First-principles data

Calculations on C16H11NO3 [#2] with r2SCAN+rVV10 yield a hole effective mass at 13° from the a axis of 8.4 mₑ and an effective hole mass along a direction 18 degrees from the crystallographic b axis of 18 mₑ.
With r2SCAN+rVV10, we obtain for La3Ge3Br2 [C2/m] a mean Bader basin volume V_Bader of La of 23.4 Å^3, a mean Bader basin volume V_Bader of Ge of 27.5 Å^3 and a mean Bader basin volume V_Bader of Br of 32.6 Å^3.